DFT results

## Mg2Zn3Se3Te2 [Cm]
MACE-MPA-0+D3(BJ) (machine-learned potential) results
ΔHf: -0.7 eV/atom